r2SCAN gives Zr<sub>3</sub>CN<sub>2</sub> [P-3m1] a density of states within about 0.2 eV of the Fermi energy of 0.294 states/eV per atom, a ħω_p (directional average) of 7.136 eV, a Drude ħω_p (ab-plane component) of 7.213 eV, a Drude ħω_p (c-axis component) of 6.978 eV, a bulk resistivity × MFP, directional mean of 8.933 10⁻¹⁶ Ω m² and a basal-plane ρλ of 8.786 10⁻¹⁶ Ω m².